optPBE-vdW predicts that monoclinic Mo1 Pt2 Se5 Te1 [Cm] (-0.75% uniaxial strain along [010]) has an atomic volume of 24.3 A^3/atom. MACE-MPA-0 (machine-learned potential) gives tetragonal Ru1 Sc1 Zn5 [P4/mmm] (-2.4% biaxial strain in the (001) plane) (remark: doubtful: it relaxed to a cell whose proportions differ from the given one's by over 8%) an atomic volume of 17.1 A^3/atom.